DFT results

Cd2AsCl in R3m ((0001) biaxial strain, ε = +2.4%) was studied in PET-OMAD-S (machine-learned potential), where its lowest optical phonon at the zone centre (negative if imaginary) equals 29.31 cm⁻¹.
Within PET-OMat-S (machine-learned potential), Ga4PAs2Sb in Pmm2 is found to have a lowest optical phonon at the zone centre (negative if imaginary) of 57.66 cm⁻¹.
ordered Sn0.1Si0.9 in I-4m2 (+0.5% axial strain in the [001] direction) was studied in PBEsol, where its lowest optical phonon at the zone centre (negative if imaginary) equals 69.13 cm⁻¹.
tetragonal barium titanate ((001) biaxial strain, ε = -3.6%) was studied in PBE, where its lowest optical phonon at the zone centre (negative if imaginary) equals 149.9 cm⁻¹, its mean electronic relative permittivity equals 5.290, its long-wavelength refractive index (mean over directions) equals 2.300 and its birefringence (extraordinary less ordinary index) equals -0.221. Measurements on unstrained BaTiO3 (P4mm) find an electronic permittivity of 5.76 (approximate, square of visible refractive index 2.4) and a size of the birefringence of 0.097 (single crystal, at 450 nm). Measurements on unstrained BaTiO3 (perovskite, P4mm) find a refractive index of 2.4.